compound & space group & case & theory & result \\
\hline
RbCO & I4/mmm, no. 139 & - & r2SCAN meta-GGA & formation energy -0.96 eV/atom \\
Y$_2$Au$_2$In & P4/mbm, no. 127 & - & v2-sregTM & density of states within about 0.2 eV of the Fermi level 0.677 states/eV per atom \\
NbNi3 & P21/m & - & DFT (PBEsol) & density of states within about 0.4 eV of the Fermi level 0.577 states/eV per atom \\
LuNi$_5$ & P6/mmm, no. 191 & - & r2SCAN meta-GGA & magnetic moment 0.32 μB/atom \\
PdNb$_2$S$_6$ & C2/m, no. 12 & uniaxial strain ε = -1% along [010] & rVV10 & density of states within about 0.2 eV of the Fermi level 0.178 states/eV per atom; energy relative to the unstrained cell 0.943 meV/atom; uniaxial stress, positive in tension -1.507 GPa \\
La2MnPt3As4 & P-4m2 & spins alternating (110) planes & r2SCAN meta-GGA & density of states within about 0.4 eV of the Fermi level 0.337 states/eV per atom; largest spin moment on one atom 3.950 μB; energy relative to the ferromagnetic start 10.15 meV per Mn atom \\
CsCaI3 & Cmcm & - & DFT (PBEsol) & hole mass (harmonic mean over directions) 0.864 m_e \\
Cs$_2$InBiBr$_6$ & Fm$\bar{3}$m, no. 225 & under biaxial strain of +1% in the (001) plane & GW (G0W0 from r2SCAN) & calculated smallest direct gap 2.001 eV \\
Na$_2$Hg$_2$CaBi$_2$ & R$\bar{3}$m, no. 166 & - & DFT (PBEsol) & lowest optical phonon at the zone centre (negative if imaginary) 38.48 cm⁻¹ \\
Pd$_3$ZnO$_6$ & Cmmm, no. 65 & uniaxial strain ε = -1.5% along [010] & HSE06 hybrid DFT & calculated smallest direct gap 1.212 eV; median energy of the optical transitions 4.715 eV; energy relative to the unstrained cell 2.254 meV/atom; uniaxial stress, positive in tension -4.269 GPa \\
K$_2$ReF$_6$ & P$\bar{3}$m1, no. 164 & - & r2SCAN meta-GGA & magnetic moment 0.33 μB/atom \\
Nb$_3$Co$_2$Rh & Cm, no. 8 & - & r2SCAN meta-GGA & density of states within about 0.4 eV of the Fermi level 1.011 states/eV per atom \\